vdW-DF3-opt2 gives HfZr2GeO8 in I-42m, tetragonal an energy of mixing from Zr3GeO8 and Hf3GeO8 in the I-42m structure of 0.379 meV/atom.